| Compound | Symmetry | System | experiment | Method | Result |
|---|---|---|---|---|---|
| α-vanadia | #59 | (100) plane strained biaxially by -1.5% | unstrained V2O5 (Pmmn): electronic permittivity = 4, refractive index = 2.42 | GGA-PBEsol | lowest optical phonon at the zone centre (negative if imaginary) 58.89 cm⁻¹; mean electronic relative permittivity 5.594; long-wavelength refractive index (mean over directions) 2.365 |
| c-trizirconium tetranitride | #220 | (001) plane strained biaxially by -1% | - | HSE | lowest optical phonon at the zone centre (negative if imaginary) 137.7 cm⁻¹ |
| As1 I5 Pb4 | #12 | - | - | r²SCAN | lowest optical phonon at the zone centre (negative if imaginary) 17.93 cm⁻¹ |
| ordered In0.5Ga0.5S | #160 | under uniaxial strain of -1% in the [0001] direction | - | r²SCAN+D3(BJ) | lowest optical phonon at the zone centre (negative if imaginary) 23.58 cm⁻¹ |
| ordered GaP0.875As0.125 | #216 | - | - | GGA-PBEsol | lowest optical phonon at the zone centre (negative if imaginary) 70.18 cm⁻¹; mean lattice thermal conductivity at 300 K 49.45 W/(m K); mean lattice thermal conductivity at 300 K with a single isotope of each element 51.69 W/(m K) |
| ordered Mg0.75Cd0.25 | #225 | lattice parameters set to Mg3Nd values | - | GGA-PBEsol | lowest optical phonon at the zone centre (negative if imaginary) 74.17 cm⁻¹ |
| Hg2CdZnO4 | I-42m | - | - | GGA-PBEsol | lowest optical phonon at the zone centre (negative if imaginary) 30.94 cm⁻¹ |
| antiperovskite Sc3InN | Pm-3m | -2.4% uniaxial strain along [110] | - | optB88-vdW | lowest optical phonon at the zone centre (negative if imaginary) 145.2 cm⁻¹ |
| BaPdGe3 | I4mm | at 2 GPa | - | HSE | lowest optical phonon at the zone centre (negative if imaginary) 101.0 cm⁻¹ |
| ordered Cd0.75Hg0.25S0.25Te0.75 | #6 | at 1.5 GPa | - | PET-OMat-S (machine-learned potential) | lowest optical phonon at the zone centre (negative if imaginary) 15.10 cm⁻¹ |
| copper zinc tin sulphide | #121 | under uniaxial strain of +2.25% in the [100] direction | - | PET-OMat-S (machine-learned potential) | lowest optical phonon at the zone centre (negative if imaginary) 72.05 cm⁻¹ |
| Cu2 Ni1 | #139 | under uniaxial strain of -0.8% in the [110] direction | - | r²SCAN | lowest optical phonon at the zone centre (negative if imaginary) 159.1 cm⁻¹ |
| Mg1 P2 Rb4 | #166 | lattice parameters set to Rb4CdP2 values | - | HSEsol | lowest optical phonon at the zone centre (negative if imaginary) 38.36 cm⁻¹ |
| Al1 Co1 Nb1 Ni1 | #216 | under uniaxial strain of -1% in the [111] direction | - | GGA-PBEsol | lowest optical phonon at the zone centre (negative if imaginary) 101.1 cm⁻¹ |
| Ba1 Na4 Sb2 | #166 | - | - | r²SCAN | lowest optical phonon at the zone centre (negative if imaginary) 58.42 cm⁻¹; mean electronic relative permittivity 7.851; long-wavelength refractive index (mean over directions) 2.802 |
| As5 In6 N1 | #157 | (10-10) plane strained biaxially by +1% | - | r²SCAN | lowest optical phonon at the zone centre (negative if imaginary) 46.97 cm⁻¹ |